DFT results

formula	system	theory	remark	result
otherwise H-covered GaN(0001)	reaction H2O(g) + CH3* → OH* + CH4(g) (exchange with a surface group; the molecule's H atom bonds to the surface group's C atom, and the rest of the molecule stays on the surface) at a surface Ga atom, H on three top atoms in four, a neighbouring Ga bears H, 1.05 nm² cell	transition-state theory on ωB97M-V//r²SCAN+rVV10	not checked against measurements	log10 of the rate of crossing the barrier in s⁻¹ (from the gas at 1 Torr, per free site, 700 °C) 4.1; log10 of the rate of crossing the barrier in s⁻¹ (from the gas at 1 Torr, per free site, 900 °C) 3.8; log10 of the rate of crossing the barrier in s⁻¹ (from the gas at 1 Torr, per free site, 1100 °C) 3.6; log10 of the rate constant of crossing the barrier in s⁻¹ (from the adsorbed state, 700 °C) 8.1; log10 of the rate constant of crossing the barrier in s⁻¹ (from the adsorbed state, 900 °C) 8.9; log10 of the rate constant of crossing the barrier in s⁻¹ (from the adsorbed state, 1100 °C) 9.5
Ge(111) covered by 1 ML Br (one per top Ge atom)	etch step Cl2(g) → Cl (on a further Br) + Cl (on a further Ge), with the surface's Ge-Br parted, which frees BrCl (the first reaction of Cl2 near the Ge-Ge back bond of (*Ge)3GeBr), 1.25 nm² cell	transition-state theory on RPBE//r²SCAN+rVV10	r2SCAN+rVV10 missed its lab check on barriers; another bond may react more easily	log10 of the rate of crossing the barrier in s⁻¹ (from the gas at 1 Torr, per free site, 25 °C) -38.5; log10 of the rate of crossing the barrier in s⁻¹ (from the gas at 1 Torr, per free site, 250 °C) -20.7; log10 of the rate of crossing the barrier in s⁻¹ (from the gas at 1 Torr, per free site, 600 °C) -11.1
H-passivated Si(111)	reaction SiH3CH3(g) + H* → SiH2CH3* + H2(g) (exchange with a surface group; the two bonds swap partners) at a surface Si atom, 1.15 nm² cell	transition-state theory on ωB97M-V//r²SCAN+rVV10	not checked against measurements	log10 of the rate of crossing the barrier in s⁻¹ (from the gas at 1 Torr, per free site, 400 °C) -16.2; log10 of the rate of crossing the barrier in s⁻¹ (from the gas at 1 Torr, per free site, 600 °C) -11.8; log10 of the rate of crossing the barrier in s⁻¹ (from the gas at 1 Torr, per free site, 800 °C) -9.0; log10 of the rate of crossing the barrier in s⁻¹ (from the gas at 1 Torr, per free site, 1000 °C) -7.0; log10 of the rate constant of crossing the barrier in s⁻¹ (from the adsorbed state, 400 °C) -7.9
α-cristobalite SiO2(101) with 4.9 single silanols per nm²	reaction O-Ti(OtBu)3* + H2O → O-Ti(OH)(OtBu)2* + tBuOH (co-reactant's ligand exchange; following O-H* + Ti(OtBu)4 → O-Ti(OtBu)3* + tBuOH; the grafted Ti is bonded to one O of the surface), 1.63 nm² cell	transition-state theory on HSE06-D3(BJ)//r²SCAN+rVV10	r2SCAN+rVV10 missed its lab check on barriers; a higher saddle may lie on the way; the products lie above the transition state	log10 of the rate of crossing the barrier in s⁻¹ (from the gas at 1 Torr, per free site, 100 °C) 2.1; log10 of the rate of crossing the barrier in s⁻¹ (from the gas at 1 Torr, per free site, 200 °C) 1.9; log10 of the rate of crossing the barrier in s⁻¹ (from the gas at 1 Torr, per free site, 300 °C) 1.8; log10 of the rate of crossing the barrier in s⁻¹ (from the gas at 1 Torr, per free site, 400 °C) 1.7; log10 of the rate constant of crossing the barrier in s⁻¹ (from the adsorbed state, 100 °C) 3.6; log10 of the rate constant of crossing the barrier in s⁻¹ (from the adsorbed state, 200 °C) 5.4
(0001) face of beta-Si₃N₄ carrying 6.0 NH₂ and 6.0 NH groups per square nanometer	etch step (*N)2(*NH)Si(SH) + HCl(g) → (*N)2(*NH)SiCl + H2S(g) (HCl replacing SH), 1.50 nm² cell	transition-state theory on rev-vdW-DF2//r²SCAN+rVV10	r2SCAN+rVV10 missed its lab check on barriers; a higher saddle may lie on the way; a lower path may exist; the saddle may be that of another motion	log10 of the rate of crossing the barrier in s⁻¹ (from the gas at 1 Torr, per free site, 250 °C) -7.7; log10 of the rate of crossing the barrier in s⁻¹ (from the gas at 1 Torr, per free site, 600 °C) -3.1
fluorinated α-Al₂O₃(0001) with 10.2 F/nm²	ligand transfer F* + SiCl(CH3)3 → Cl* + SiF(CH3)3, which hands Cl to a top Al atom (originally bonded to 2 O and 2 F), 1.37 nm² cell	transition-state theory on rev-vdW-DF2//r²SCAN+rVV10	r2SCAN+rVV10 missed its lab check on barriers; the products lie above the transition state; the starting site has a lower form	log10 of the rate of crossing the barrier in s⁻¹ (from the gas at 1 Torr, per free site, 150 °C) 2.4; log10 of the rate of crossing the barrier in s⁻¹ (from the gas at 1 Torr, per free site, 250 °C) 2.0; log10 of the rate of crossing the barrier in s⁻¹ (from the gas at 1 Torr, per free site, 350 °C) 1.8; log10 of the rate constant of crossing the barrier in s⁻¹ (from the adsorbed state, 150 °C) 6.8; log10 of the rate constant of crossing the barrier in s⁻¹ (from the adsorbed state, 250 °C) 7.8; log10 of the rate constant of crossing the barrier in s⁻¹ (from the adsorbed state, 350 °C) 8.5